Simulation summary

Ca₃Ta₂O₈ (C2/m) | PBEsol | static dielectric constant κ 16.3
BaSn₃Te₄ (Pm3̄m) | LDA | compression modulus 46 GPa
NaAg2TlCl6 (R3) | vdW-DF3-opt2 | mean atomic volume 24.6 Å³/atom
MgYCo₄ (F4̄3m) | HSE06 (remark: without LO-TO splitting) | highest Γ-point phonon frequency 275 cm⁻¹